Simulation summary

Cs2KBi2Br9 (P-3m1, no. 164) / r2SCAN+rVV10 / number of 6p electrons per bismuth atom in filled states: 2.1 / number of 4p electrons per bromine atom in filled states: 5.5 / Br 4p-band center vs. VBM (occupied states): -1.60 eV
L12 Mn3Rh (Pm-3m, no. 221) / r2SCAN / elastic stiffness constant C11: 186 GPa / elastic stiffness constant C12: 97.0 GPa / elastic stiffness constant C44: 114 GPa
Zr3Ir2CuGa2Al (Amm2) / r2SCAN / nearest-neighbour Cu–Al distance: 2.52 Å / nearest-neighbour Cu–Ga distance: 2.53 Å / nearest-neighbour Ir–Al distance: 2.67 Å / nearest-neighbour Zr–Ir distance: 2.76 Å
V5WSi2 (P-4m2, no. 115) / r2SCAN / distance between nearest vanadium atoms: 2.32 Å / nearest-neighbour V–W distance: 2.40 Å / nearest-neighbour V–Si distance: 2.61 Å
Ti2InC (R3m, no. 160) / r2SCAN / atomic volume: 15.0 Å^3/atom
C7H7NO3S (P-1) / r2SCAN+SOC / spin-orbit-induced spin splitting in the valence band: 0.00 meV / linear spin-splitting coefficient for holes: 0.00 eV Å / CB spin splitting: 0.00 meV / CB spin-splitting coefficient α: 0.00 eV Å
Cu2InGaSe4 (I-4, no. 82) / r2SCAN / elastic stiffness constant C16: 0.6 GPa
V2O3(OH)2 (C2/m, no. 12) / r2SCAN+U+rVV10 shifted to the HSE06 gap / n (λ = 589 nm, E at 17° to c): 2.08 / refractive index along the b axis at 589 nm: 2.39 / n (λ = 589 nm, E at 15° to a): 2.63